DFT results

compound & space group & case & theory & calculated widest gap near the Fermi level [eV] & calculated gap between filled and empty levels [eV] \\
\hline
HNa3Te & #194 & sulfur on the tellurium site, 1 out of 6 & hybrid DFT (HSE06) & 3.412 & 3.412 \\
S3TeZn4 & #38 & selenium on the tellurium site, 1 out of 4 & DD-PBE0 & 2.059 & 2.059 \\
Ca2O3Zn & #71 & neutral calcium antisite on the zinc site, periodic cell with 30 atoms & DFT (r2SCAN) & 3.730 & 3.730 \\
CsHgNaS2 & #67 & lithium on the mercury site, 1 out of 6 & DFT (r2SCAN) & 2.704 & 0.000 \\